amorphous SiO₂ with a surface OH density of 4.1 nm⁻², reaction O-H* + O-Mg(EtCp)* → (O)2Mg* + EtCpH (later ligand exchange; following O-H* + Mg(EtCp)2 → O-Mg(EtCp)* + EtCpH; the grafted Mg is bonded to one O and one OH of the surface), simulation cell of area 1.45 nm²
functional: HSE06-D3(BJ)//r2SCAN+rVV10 with a ωB97M-V cluster correction
remark: r2SCAN+rVV10 missed its lab check on barriers; one patch of a glass that a learned potential made
activation barrier (largest rise from a minimum to a saddle): 0.82 eV
reverse barrier (from the adsorbed products): 0.74 eV
overall barrier (largest rise from any state to a later one, desorption included): 2.14 eV

Ge(100)-(2×1) bearing one H and one SH per dimer, with the SH groups lined up along one side of the row, etch step (*Ge)2(*GeH)Ge(SH) + H2O(g) + H2O(g) → (*Ge)(*GeH)Ge(OH)(SH) + *GeH + H2O(g) (H2O breaking the Ge-Ge back bond, with a second H2O as the proton's relay), Ge site with initial Ge–S 2.26 Å and Ge–Ge 2.45/2.46/2.50 Å, 1.28 nm² cell
functional: rev-vdW-DF2//r2SCAN+rVV10
remark: r2SCAN+rVV10 missed its lab check on barriers
activation barrier (from the adsorbed state): 1.94 eV
transition-state energy (relative to the separated reactants): 1.05 eV
reverse barrier (from the adsorbed products): 0.82 eV

hydroxylated (111) surface of bixbyite-type In₂O₃, bearing 3.4 bridging OH groups per square nanometre, reaction (O)2InMe* + H2O → (O)2In(OH)* + CH4 (co-reactant's ligand exchange; following O-H* + InMe3 → O-InMe2* + CH4 and then O-H* + O-InMe2* → (O)2InMe* + CH4; the grafted In is bonded to three O of the surface), surface supercell of 1.78 nm²
functional: HSE06-D3(BJ)//r2SCAN+rVV10
remark: r2SCAN+rVV10 missed its lab check on barriers; the barrier may be largely the molecule's release from another site
activation barrier (from the adsorbed state): 2.00 eV
transition-state energy (relative to the separated reactants): 1.07 eV
reverse barrier (from the adsorbed products): 1.42 eV

hydrogen-terminated 4H-SiC(112̄0) surface, reaction CH4(g) + H* → CH3* + H2(g) (exchange with a surface group; the two bonds swap partners) at a surface Si atom, simulation cell of area 1.07 nm²
functional: r2SCAN+rVV10
remark: not checked against measurements
activation barrier (from the adsorbed state): 3.48 eV
transition-state energy (relative to the separated reactants): 3.36 eV
reverse barrier (from the adsorbed products): 3.10 eV
overall barrier (largest rise from any state to a later one, desorption included): 3.48 eV

β-Si₃N₄(0001) (NH₂: 6.0 nm⁻², NH: 6.0 nm⁻²), etch step (*N)2(*NH)HfF + HF(g) + H2O(g) → (*N)2HfF2···*NH2 + H2O(g) (HF adding across the Hf-N back bond (to *NH), with H2O as the proton's relay; Hf in place of the reacting Si atom; the site also has a dative bond to *NH), in-plane cell area of 1.50 nm²
functional: rev-vdW-DF2//r2SCAN+rVV10
remark: r2SCAN+rVV10 missed its lab check on barriers
activation barrier (from the adsorbed state): 0.65 eV

(100) crystal plane of beta-phase ZrF₄, as a surface, ligand transfer F* + CH3COOH → CH3COO* + HF, which hands CH3COO to a top Zr atom (originally bonded to 6 F), cell area 1.54 nm²
functional: r2SCAN+rVV10
remark: this method missed its lab check on barriers; a lower path may exist
activation barrier (from the adsorbed state): 1.10 eV
transition-state energy (relative to the separated reactants): -0.66 eV
reverse barrier (from the adsorbed products): 0.21 eV

Cl-covered Ge(001)-2×1, reaction SiH4(g) + Cl* → SiH3* + HCl(g) (exchange with a surface group; the two bonds swap partners) at a surface Sn atom next to Ge, 2.56 nm² cell
functional: rev-vdW-DF2//r2SCAN+rVV10
remark: not checked against measurements
activation barrier (from the adsorbed state): 1.48 eV
transition-state energy (relative to the separated reactants): 1.33 eV
reverse barrier (from the adsorbed products): 1.21 eV
overall barrier (largest rise from any state to a later one, desorption included): 1.48 eV

Si₀.₅Ge₀.₅(100)(2×1) with two H per dimer (one on each atom), etch step (*GeH)(*Si)2SiH + Cl2(g) → (*Si)2SiHCl + *GeHCl (Cl2 breaking the Si-Ge dimer bond), 1.22 nm² surface cell, reaction at Si breaking its 2.46 Å bond, initial-state bond distances 1.49 Å (H), 2.35 Å (Si), 2.36 Å (Si) and 2.46 Å (Ge)
functional: HSE06-D3(BJ)//r2SCAN+rVV10
remark: r2SCAN+rVV10 missed its lab check on barriers; a lower path may exist; for an etchant aimed at that atom, though a free one may go elsewhere; one random arrangement of the alloy
activation barrier (from the adsorbed state): 0.54 eV
transition-state energy (relative to the separated reactants): 0.28 eV
overall barrier (largest rise from any state to a later one): 0.54 eV

hydroxyl-covered monoclinic ZrO₂(001) bearing 7.5 μ-OH per nm², etch step *Zr + *OH + HF(g) + HF(g) → *Zr-F + HF(g) + H2O(g) (HF turning OH into H2O, with a second HF as the proton's relay), in-plane cell area of 1.07 nm²
functional: r2SCAN+rVV10
remark: not checked against measurements; no saddle was found; the barrier from the intact adsorbed state is unknown
activation barrier (from the start of the path): 0.00 eV

Si(100)-(2×1), with one H on each dimer atom, reaction Si-H* + Fe(iPr-amd)2 → Si-Fe(iPr-amd)* + HiPr-amd (ligand exchange on a hydrogen-ended surface; iPr-amd = N,N'-diisopropylacetamidinato), 1.18 nm² cell
functional: HSE06-D3(BJ)//r2SCAN+rVV10
remark: not checked against measurements; crowded by its periodic images
activation barrier (from the adsorbed state): 0.73 eV
transition-state energy (relative to the separated reactants): -0.38 eV
reverse barrier (from the adsorbed products): 0.92 eV

AlN(101̄0) (clean surface), etch step (*F)(*NH)AlF2 → the surface without it + AlF3(g) (AlF3 leaving; once the site has reacted with 3 HF), in-plane cell area of 0.93 nm²
functional: r2SCAN+rVV10
remark: not checked against measurements; a higher saddle may lie on the way; it's only for a move to another site; the saddle may be that of another motion
activation barrier (from an intermediate): 0.23 eV
reverse barrier (from the adsorbed products): 0.21 eV
overall barrier (largest rise from any state to a later one, desorption included): 4.13 eV

bare monoclinic HfO2(-111), reaction MeOH → OMe* + H* (dissociative adsorption), 1.31 nm² cell
functional: RPBE//r2SCAN+rVV10
remark: r2SCAN+rVV10 missed its lab check on barriers
activation barrier (from the adsorbed state): 0.28 eV
transition-state energy (relative to the separated reactants): -0.30 eV
reverse barrier: 0.33 eV

hydroxylated α-Al₂O₃(0001) slab carrying 15.3 bridging OH groups per square nanometre, reaction O-H* + Y(MeCp)3 → O-Y(MeCp)2* + MeCpH (first ligand exchange), simulation cell of area 1.37 nm²
functional: HSE06-D3(BJ)//r2SCAN+rVV10
remark: r2SCAN+rVV10 missed its lab check on barriers
activation barrier (from the adsorbed state): 1.53 eV
transition-state energy (relative to the separated reactants): 0.24 eV
reverse barrier (from the adsorbed products): 1.07 eV
overall barrier (largest rise from any state to a later one, desorption included): 1.53 eV

diamond(111), with one F on each top C atom, etch step (*C)3CF + HF(g) → (*C)2CF2 + *CH (HF breaking the C-C back bond), 0.88 nm² cell
functional: HSE06-D3(BJ)//r2SCAN+rVV10 with a ωB97M-V cluster correction
remark: r2SCAN+rVV10 missed its lab check on barriers
activation barrier (from the adsorbed state): 10.50 eV
transition-state energy (relative to the separated reactants): 10.43 eV
reverse barrier: 2.23 eV
overall barrier (largest rise from any state to a later one): 10.50 eV

uncovered monoclinic WO₃ (001), ligand transfer O* + SO2Cl2 → O-SO2Cl* + Cl*, which hands Cl to a top W atom (originally bonded to 5 O), cell area 1.08 nm²
functional: RPBE//r2SCAN+rVV10
remark: not checked against measurements
activation barrier (from the adsorbed state): 2.08 eV
transition-state energy (relative to the separated reactants): 2.41 eV
reverse barrier: 1.54 eV
overall barrier (largest rise from any state to a later one): 2.41 eV

unpassivated InP(110) surface, etch step XeF2(g) → 2 F (each on 1 In) + Xe (near the surface, with no covalent bond to it) (XeF2 breaking its Xe-F bond), cell area 1.47 nm²
functional: r2SCAN+rVV10
remark: not checked against measurements
activation barrier (from the adsorbed state): 0.08 eV
transition-state energy (relative to the separated reactants): -0.62 eV
reverse barrier: 3.19 eV

hydroxylated anatase TiO₂(001) with 4.7 terminal OH/nm², reaction OH* + AcOH → OAc* + H2O (surface group's replacement), surface supercell of 1.28 nm²
functional: ωB97M-V//r2SCAN+rVV10
remark: not checked against measurements; a higher saddle may lie on the way; the saddle covers only a later part of the step
activation barrier (from the adsorbed state): 0.24 eV
transition-state energy (relative to the separated reactants): -0.62 eV
overall barrier (largest rise from any state to a later one, desorption included): 0.76 eV

InN(112̄0) clean surface, reaction N2H4(g) → N2H3* + H* (dissociative adsorption; N2H3 goes to the In atom and H to the N atom) at two bonded surface atoms (bare In and bare N), surface supercell of 1.40 nm²
functional: ωB97M-V//r2SCAN+rVV10
remark: r2SCAN+rVV10 missed its lab check on barriers; a higher saddle may lie on the way
activation barrier (largest rise from a minimum to a saddle): 1.15 eV
transition-state energy (relative to the separated reactants): -0.87 eV
reverse barrier (from an intermediate): 0.79 eV

bare Pt(111) facet, reaction N2H4 → NHNH2* + H* (dissociative adsorption), surface supercell of 1.07 nm²
functional: r2SCAN+rVV10
remark: this method missed its lab check on barriers; its electronic state is in doubt
activation barrier (from the adsorbed state): 0.84 eV
transition-state energy (relative to the separated reactants): -0.86 eV
reverse barrier: 0.55 eV

unpassivated NiO(100) surface, etch step CCl4(g) → CCl3 (on 2 Ni) + Cl (on 1 Ni), where the CCl3 is held only through its Cl, with no bond from its C to the surface (CCl4 breaking its C-Cl bond), cell area 1.38 nm²
functional: rev-vdW-DF2//r2SCAN+rVV10
remark: not checked against measurements; a spin crossing wasn't calculated; its electronic state is in doubt; no Hubbard U
activation barrier (from the adsorbed state): 0.27 eV
transition-state energy (relative to the separated reactants): -0.42 eV
reverse barrier: 0.10 eV
overall barrier (largest rise from any state to a later one): 0.27 eV

clean GaAs(110), reaction H2S(g) → SH* + H* (dissociative adsorption; SH goes to the Ga atom and H to the As atom) at two top atoms that face each other across a trough (bare Ga and bare As), 1.35 nm² cell
functional: rev-vdW-DF2//r2SCAN+rVV10
remark: r2SCAN+rVV10 missed its lab check on barriers
activation barrier (from the adsorbed state): 0.30 eV
transition-state energy (relative to the separated reactants): -0.44 eV
reverse barrier: 0.10 eV

vitreous GeSe, reaction Ge-Ge + H2O → Ge-OH + H-Ge of one molecule with one Ge-Ge bond, for the bond with the lowest-lying transition state identified
functional: rev-vdW-DF2 on r2SCAN+rVV10 geometries
remark: barely checked against measurements; a learned potential made the glass; probably about 0.2 eV too low, to judge by coupled cluster on molecules
activation barrier (from the molecule's lowest state beside the bond): 0.30 eV

amorphous HfOF2, ligand transfer F* + SiHCl(CH3)2 → Cl* + SiHF(CH3)2, which hands Cl to a top Hf atom (originally bonded to 6 F), 1.39 nm² cell
functional: r2SCAN+rVV10
remark: this method missed its lab check on barriers; a higher saddle may lie on the way; one site of one small amorphous model; the barrier may be largely the molecule's release from another site
activation barrier (from the adsorbed state): 1.03 eV
transition-state energy (relative to the separated reactants): 0.04 eV
reverse barrier (from the adsorbed products): 0.85 eV

hydroxylated hexagonal La₂O₃(0001) (10.0 OH nm⁻²), reaction O-H* + O-La(OH)2* → (O)2La(OH)* + H2O (condensation; following O-H* + LaCp3 → O-La(C5H5)2* + CpH and then O-La(C5H5)2* + H2O → O-La(C5H5)(OH)* + CpH and then O-La(C5H5)(OH)* + H2O → O-La(OH)2* + CpH; the grafted La is bonded to one O and two OH of the surface), surface supercell of 1.20 nm²
functional: rev-vdW-DF2//r2SCAN+rVV10
remark: not checked against measurements
activation barrier: 0.52 eV
reverse barrier (from the adsorbed products): 0.00 eV
overall barrier (largest rise from any state to a later one, desorption included): 1.40 eV